orthorhombic CoP (001), 8.2 Å film by DFT-PBE → workfunction 4.85 eV
BaMgSi (100) in P4/nmm, 11.5 Å film by r²SCAN+rVV10 → workfunction 2.94 eV
TaMoS4, two-dimensional (2D) nanosheet by MS2 → workfunction 6.11 eV
NbWSi4 (100) in Cmmm, 6.8 Å film by DFT-r2SCAN → workfunction 4.18 eV
rutile WO2 in P42/mnm, (001) surface, 4.1 Å film by DFT-PBE → workfunction 3.21 eV [observed: WO2 (P21/c): work function = 4.95 eV]
TaNb3O8 (010) in Cmmm, 3.5 Å film by DFT-PBE → workfunction 5.43 eV
Ga3AsBi2 (010) in Imm2, 19.4 Å film by DFT-PBE → workfunction 4.12 eV
HfTa2Ge2Si4 (001) in C222, 6.7 Å film by optB86b-vdW → workfunction 4.45 eV
Ni2GeSi (010) in Pmc2_1, 5.6 Å film by r²SCAN+rVV10 → workfunction 4.49 eV
MnP-type PdGe (010) in Pnma, 7.1 Å film by DFT-r2SCAN → workfunction 4.57 eV
insizwaite (PtBi2), (001) slab, 10.1 Å film by rev-vdW-DF2 → workfunction 4.24 eV
fluorite-type PtSn2 (111) in Fm-3m, 11.3 Å film by DFT-PBEsol → workfunction 4.14 eV
B20 NiSi (001) in P2_13, 6.7 Å film by DFT-PBE → workfunction 4.67 eV [observed: NiSi (Pnma): work function = 4.84 eV]
HfSnS2Se2, antimony replacing tin (Sb_Sn) in a sheet, 25% Sb by rev-vdW-DF2 → workfunction 6.30 eV
AgCuSn (001) in I4/mmm, 19.2 Å film by DFT-PBE → workfunction 4.33 eV
HfTiGe2Si2 (110) in F222, 8.7 Å film by DFT-PBEsol → workfunction 4.07 eV